{"compound": "ScZr4Se8", "space_group": "R-3m", "system": "neutral Se vacancy (4-fold site), 26-atom cell, from the pure elements", "method": "LDA", "remark": "doubtful: it includes the strain energy of another functional's geometry", "formation energy [eV]": 4.15}
{"compound": "monoclinic Al1 As6 Ga3 In2", "space_group": "#3", "system": "neutral arsenic vacancy defect (next to 2 Ga and 2 In), 24-atom cell, μ_i = μ_i(pure element)", "method": "r2SCAN", "formation energy [eV]": 2.93}
{"compound": "MnFe2ZnN", "space_group": "P4/mmm", "system": "neutral N vacancy, 30-atom cell, from the pure elements", "method": "r2SCAN", "formation energy [eV]": 1.20}
{"compound": "rhombohedral Ga1 In1 N4 Sc2", "space_group": "#160", "system": "neutral nitrogen vacancy defect (next to 6 Sc), 32-atom cell, μ_i = μ_i(pure element)", "method": "MACE-MPA-0 (machine-learned potential)", "formation energy [eV]": 3.98}